DFT results

## MoNb₇ (P4/mmm), +0.75% biaxial strain in the (110) plane
PET-MAD-S 1.6 (machine-learned potential) results
strain-induced change in total energy: 0.431 meV atom⁻¹
⟨σ∥⟩ (tension positive): 0.643 GPa

## Al₄Ni₅W (P4/mmm), -1.5% biaxial strain in the (001) plane
PBEsol results
remark: doubtful
strain-induced change in total energy: 3.624 meV atom⁻¹

## OS₃Sc₂Sr (Cmc2₁), +0.75% biaxial strain in the (001) plane
vdW-DF2 results
strain-induced change in total energy: 0.724 meV atom⁻¹
⟨σ∥⟩ (tension positive): 0.824 GPa

## SSe₇Sn₃Ti (P3m1), -0.75% biaxial strain in the (0001) plane
r2SCAN+D3(BJ) results
strain-induced change in total energy: 1.253 meV atom⁻¹
⟨σ∥⟩ (tension positive): -1.089 GPa

## alpha-PbO2-type germanium oxide, -3% biaxial strain in the (010) plane, other dimensions held
SevenNet-0 (machine-learned potential) results
strain-induced change in total energy: 28.75 meV atom⁻¹
⟨σ∥⟩ (tension positive): -17.24 GPa

## La4Y3AlO12 (P-1), +2.4% biaxial strain in the (100) plane
PBEsol results
strain-induced change in total energy: 10.42 meV atom⁻¹
⟨σ∥⟩ (tension positive): 4.968 GPa

## Ge₅Sn₂Te₇ (R3̄m), +2% uniaxial strain along [0001], other dimensions held
r2SCAN results
strain-induced change in total energy: 2.691 meV atom⁻¹
axial stress under uniaxial loading (tensile positive): 1.643 GPa

## C₆N₆O₃ (P2₁), +1.5% biaxial strain in the (001) plane
r2SCAN+rVV10 results
strain-induced change in total energy: 0.254 meV atom⁻¹
⟨σ∥⟩ (tension positive): 0.194 GPa

## BiLaO₆Zn₂ (R3̄), +1.8% shear strain between [11-20] and [1-100]
PBEsol results
strain-induced change in total energy: 0.808 meV atom⁻¹
shear stress σs: 1.019 GPa

## Y3Pd2In3 (P-62m), -1.6% biaxial strain in the (0001) plane
rMS-RPBEl results
remark: doubtful
strain-induced change in total energy: 4.060 meV atom⁻¹

## MnFe4Pd2Ni (P4/mmm), +2.4% uniaxial strain along [100], other dimensions held
PET-OMat-S (machine-learned potential) results
strain-induced change in total energy: 7.122 meV atom⁻¹
axial stress under uniaxial loading (tensile positive): 7.297 GPa

## SiSn (Cm), -1.5% biaxial strain in the (001) plane, other dimensions held
PET-OMat-S (machine-learned potential) results
strain-induced change in total energy: 5.063 meV atom⁻¹
⟨σ∥⟩ (tension positive): -1.853 GPa